DFT results

Within r2SCAN+rVV10, MoO$_{5}$Si (space group #9) is found to have a magnetic moment of 0.00 μB per atom.

Within HSE06+D3, C$_{18}$H$_{16}$N$_{4}$S$_{2}$ (space group #14) is found to have a magnetic moment of 0.00 μB per atom.

Within r²SCAN, Co$_{2}$Er$_{2}$Fe$_{15}$ (space group #166) (remark: 4f moments left out) is found to have a magnetic moment of 2.21 μB per atom.

Within r2SCAN+rVV10, AsFeSe$_{2}$Ti (space group #11) (remark: the magnetic order is undecided) is found to have a magnetic moment of 0.45 μB per atom.

AlTaO4 (space group I41md) was studied in HSE, where its magnetic moment equals 0.00 μB per atom.

C$_{2}$Mn$_{9}$N$_{4}$ (space group #136) was studied in r2SCAN+rVV10, where its magnetic moment equals 0.00 μB per atom.

Within r2SCAN+rVV10, thorium monosilicide (space group #225) is found to have a magnetic moment of 0.00 μB per atom.

CuFeMnRuTi$_{2}$ (space group #123) was studied in r²SCAN (remark: the magnetic order is undecided), where its magnetic moment equals 0.23 μB per atom.

HfN$_{3}$SnY (space group #12) was studied in r2SCAN+rVV10, where its magnetic moment equals 0.00 μB per atom.

Ni2InGaO5 (space group Pbam) was studied in r2SCAN+U, where its magnetic moment equals 0.00 μB per atom.

Within r²SCAN, Ru34AlO2 (space group P3m1) is found to have a magnetic moment of 0.00 μB per atom.

Within r²SCAN, N$_{3}$NbSnSr (space group #14) is found to have a magnetic moment of 0.00 μB per atom.

Ba$_{3}$Cr$_{2}$O$_{5}$P$_{2}$Sc$_{2}$ (space group #139) was studied in r²SCAN, where its magnetic moment equals 0.00 μB per atom.

CoPb$_{4}$Pd$_{5}$S$_{2}$Se$_{2}$ (space group #2) was studied in r²SCAN, where its magnetic moment equals 0.00 μB per atom.

Within r²SCAN, BaV4O6 (space group P4/mmm) is found to have a magnetic moment of 0.00 μB per atom.

Hg$_{4}$Pd (space group #229) was studied in r2SCAN+rVV10, where its magnetic moment equals 0.00 μB per atom.

Within r²SCAN, MgS$_{6}$Sc$_{2}$Ta (space group #74) is found to have a magnetic moment of 0.00 μB per atom.

Within r²SCAN, Al$_{2}$N$_{4}$Sr$_{3}$ (space group #62) is found to have a magnetic moment of 0.00 μB per atom.

Within r2SCAN+rVV10, F$_{2}$HO$_{4}$PZr (space group #2) is found to have a magnetic moment of 0.00 μB per atom.

Within r²SCAN, Cr$_{2}$Li$_{2}$Se$_{5}$Sr (space group #143) (remark: the magnetic order is undecided) is found to have a magnetic moment of 0.60 μB per atom.

B$_{2}$O$_{5}$Si (space group #4) was studied in r2SCAN+rVV10, where its magnetic moment equals 0.00 μB per atom.

Fe$_{6}$TaW (space group #166) was studied in r²SCAN, where its magnetic moment equals 1.70 μB per atom.

FeGeS$_{2}$ (space group #2) was studied in r2SCAN+rVV10, where its magnetic moment equals 0.01 μB per atom.

Within r2SCAN+rVV10, H$_{7}$LuMgTi (space group #12) is found to have a magnetic moment of 0.00 μB per atom.